| crystal | space group | case | theory | remark | activation energy for interstitial diffusion at equilibrium under Ti-rich conditions, referenced to the most stable site [eV] | activation energy for interstitial diffusion at equilibrium under Si-rich conditions, referenced to the most stable site [eV] |
|---|---|---|---|---|---|---|
| TiSi2 | Fddd, No. 70 | dissolved Cd, chemical potentials bounded by the elemental phases or spontaneous vacancy formation, competing compounds not considered | optB86b-vdW on r2SCAN geometries | not checked against measurements | 3.75 | 2.93 |